First-principles data

formula	symmetry	case	functional	remark	result
TaNb2Sb3	Imm2	-	HSE06 hybrid DFT	-	cell volume per atom 20.8 Å^3/atom
Ti₃AsN₂	P6₃/mmc, No. 194	cell parameters taken from Ti₃AuN₂	HSE06 hybrid DFT	-	theoretical energy band gap 0.00 eV
Ta5NbRh2	P-4m2	-	DFT (PBEsol)	-	ΔE_f -0.32 eV atom⁻¹
Rb₂YSbTe₄	P2/m, No. 10	-	r2SCAN meta-GGA	-	min. optical phonon freq. at Γ (imag. as negative) 40.08 cm⁻¹; ε_∞ (isotropic average) 8.046; directionally averaged long-wavelength refractive index 2.837
Bi₃O₄I	P4/mmm, No. 123	-	r2SCAN meta-GGA	-	cell volume per atom 19.3 Å^3/atom
TiZr2S3Se3	P3m1	-	optB88-vdW	-	theoretical lowest direct bandgap 0.311 eV
ordered Cd₀.₂₅Hg₀.₂₅Zn₀.₅Se	P4̄2m, No. 111	[110], [001] shear strain component = +3%	Stillinger-Weber (force field)	without LO-TO splitting	ω_max(Γ) 312 cm⁻¹
VSTe	R3̄m, No. 166	-	PBEsol+SOC	doubtful	total magnetic moment per atom 0.35 μB per atom
ordered Ti₁.₅Hf₀.₅AlC	P3m1, No. 156	-	HSE06 hybrid DFT	-	theoretical energy band gap 0.00 eV
NbSn	P2₁3, No. 198	-	r2SCAN meta-GGA	-	theoretical energy band gap 0.00 eV
W2Se3Te	P3m1	-1.5% biaxial strain in the (0001) plane	GLLB-SC	-	theoretical energy band gap 1.47 eV
ordered MgS₀.₅Se₀.₅	R3̄m, No. 166	-	DFT (PBEsol)	-	min. optical phonon freq. at Γ (imag. as negative) 135.6 cm⁻¹
TiPd₂	I4/mmm, No. 139	+3% [100] uniaxial strain, lateral dimensions fixed	HSE06 hybrid DFT	-	min. optical phonon freq. at Γ (imag. as negative) 126.1 cm⁻¹
Mg3Ga2O6	R3m	-1.6% biaxial strain in the (0001) plane	r2SCAN meta-GGA	without LO-TO splitting	ω_max(Γ) 715 cm⁻¹
CaCu₄P₂	R3̄m, No. 166	+1% (0001) biaxial strain, out-of-plane dimension fixed	HSE06 hybrid DFT	-	min. optical phonon freq. at Γ (imag. as negative) 71.06 cm⁻¹
Sc₂InSb	R3̄m, No. 166	-	r2SCAN meta-GGA	-	cell volume per atom 25.7 Å^3/atom